Calculated properties

Compound  Space group  Case  Method  Remark  Result
amorphous hydrogenated carbon (a-C:H) containing 36 at.% hydrogen (C96H54 model)  -  one HCl molecule, guest in the most stable position of one cell, its centre 2.78 Å from the nearest atom of the empty glass, nearest guest–host pair H–C at 2.22 Å  r2SCAN on r2SCAN+rVV10 geometries  not checked against measurements; the glass is a bond-switching model; for the intact gas, which may also react with the glass  binding energy of the dissolved species in the host (free gas as zero, negative if bound) -0.31 eV
added Cu atom in a-TiO2  -  +2 charge state, Fermi level at the middle of the gap, averaged over supercells using the most stable site in each  DFT-r2SCAN  not checked against measurements; a learned potential made the glass  incorporation energy with respect to bulk Cu -0.82 eV; incorporation energy relative to an isolated Cu atom -4.72 eV
titanium diboride  P6/mmm, #191  Si_Ti, chemical potentials bounded by the elemental phases or spontaneous vacancy formation, competing compounds not considered  optB86b-vdW on r2SCAN geometries  not checked against measurements; may not be converged with the cell's size  Si impurity formation energy in the Ti-rich limit, referenced to bulk Si 6.06 eV; Si impurity formation energy in the B-rich limit, referenced to bulk Si 2.77 eV
an extra Sb atom in amorphous Si3N4  -  charge 0, mean over cells' lowest sites  r2SCAN+rVV10 on r2SCAN geometries  not checked against measurements; a learned potential made the glass; the guest binds to a flaw of the glass in some cells  incorporation energy with respect to bulk Sb 3.19 eV; incorporation energy relative to an isolated Sb atom 0.40 eV
added Al atom in a-Ti47N33O20  -  relaxed from the largest voids, site-averaged  PBEsol on r2SCAN geometries  not checked against measurements; a learned potential made the glass  incorporation energy with respect to bulk Al -0.14 eV
vanadium monocarbide  Fm-3m, #225  bound H–vacancy pair, with the vacancy on the V site,, H coordination: 5 V, host C off-site, includes vacancy creation, reference states: gaseous H2 for H, pure element for removed V  RPBE on rescaled r2SCAN geometries  not checked against measurements; run without spin, though r2SCAN would give the crystal moments  solution energy E_sol excluding zero-point energy 3.46 eV; energy of solution corrected for zero-point vibrations using r2SCAN frequencies 3.47 eV
interstitial Ga atom in sp²-bonded a-BN  -  +1 charge state, Fermi level at the middle of the gap, averaged over supercells using the most stable site in each  DFT-r2SCAN  not checked against measurements; the glass is a bond-switching model; the glass settled further in some cells  incorporation energy with respect to bulk Ga -0.09 eV; incorporation energy relative to an isolated Ga atom -2.92 eV
densified a-SiO2  -  one H2O molecule, guest in the most stable position of one cell, its centre 2.16 Å from the nearest atom of the empty glass, nearest guest–host pair H–O at 1.71 Å  r2SCAN+rVV10  not checked against measurements; the glass is a bond-switching model  binding energy of the dissolved species in the host (free gas as zero, negative if bound) -0.60 eV; zero-point energy correction to the solution energy 0.16 eV